1. Y₅Mo₂O₁₂ (space group C2, no. 5): r²SCAN+U surface V_O formation energy 4.04 eV
2. Mg₄Ti₅OsO₁₆ (space group P1, no. 1): DFT-r2SCAN formation energy -2.93 eV/atom
3. NaSrTa2O6 (space group Cmmm): r²SCAN+rVV10 total magnetic moment per atom 0.00 μ_B/atom
4. SrCu6Si2 (space group P4/mmm), (102) surface: DFT-r2SCAN work function Φ 3.89 eV
5. Fe15RuPt40 (space group P1): DFT-r2SCAN formation energy -0.22 eV/atom
6. Sr₄Pd₃Ge (space group Amm2, no. 38): DFT-r2SCAN crystal density 5.44 g/cm^3, energy relative to competing phases 48 meV per atom, atomisation energy per atom 3.53 eV/atom, total DOS at the Fermi energy 0.53 per eV per atom
7. corundum-type Mg4Ta2O9 (space group P-3c1): HSE06, of the electrons alone, at long wavelengths refractive index 1.862, optical anisotropy Δn 0.020
8. hcp Hf (space group P6₃/mmc, no. 194), (101̄1) slab: DFT-r2SCAN specific surface energy 1.98 J m-2